{"formula": "IrMn₅", "sg": "P6̄2m", "xc": "PBEsol", "cell volume per atom [Å3/atom]": 11.0}
{"formula": "delafossite copper indium oxide", "xc": "LDA", "calculated band gap [eV]": 0.41}
{"formula": "hafnium trisulfide (HfS₃)", "sg": "P2₁/m", "case": "Nb incorporated on the Hf sublattice, 1-in-12 replacement", "xc": "rVV10", "remark": "doubtful", "substitutional energy [eV]": 1.80}
{"formula": "potassium manganese chloride (KMnCl₃)", "sg": "I4/mcm", "case": "O incorporated on the Cl sublattice (2-fold site), 1-in-24 replacement", "xc": "PBEsol+DMFT", "maximum long-time d-shell magnetic moment in the paramagnetic phase [μB]": 4.861, "maximum short-time (τ = 0) d-shell moment [μB]": 4.875}